DFT results

- amorphous SiO<sub>2</sub> with 4.1×10¹⁴ OH/cm², (tert-butylimido)tris(dimethylamido)tantalum adsorbed, 1.45 nm² cell: transition-state theory on ωB97M-V//r²SCAN+rVV10 (remark: not checked against measurements; one patch of a glass that a learned potential made; the slab has a lower form) Arrhenius activation energy of molecular desorption at 250 °C 1.30 eV, log10 of the molecular desorption rate constant in s⁻¹ at 150 °C 4.6, log10 of the molecular desorption rate constant in s⁻¹ at 250 °C 7.6, log10 of the molecular desorption rate constant in s⁻¹ at 350 °C 9.6, log10 of the molecular desorption rate constant in s⁻¹ at 450 °C 11.0